Computed values

| compound | symmetry | case | functional | total magnetization of the cell [μB] | largest single-site spin moment (m_max) [μB] |
|---|---|---|---|---|---|
| tetragonal Mg₄CuO₅ | I4/mmm, tetragonal | Ag incorporated on the Cu sublattice, site fraction 1/5 | HISS | 5 | 0.799 |
| ZnTe | F-43m | V substituting for Zn, 12.5% V | GGA-PBEsol | 3 | 2.481 |